Calculations on Ti₆C₅Se (C2/m, #12) with GFN1-xTB (tight binding) yield a volume of 11.1 Å³ per atom. With PET-OMAD-S (machine-learned potential), we obtain for Sn₄Si₃Ge (P3m1, #156) (under biaxial strain of -0.75% in the (0001) plane) a volume of 26.9 Å³ per atom.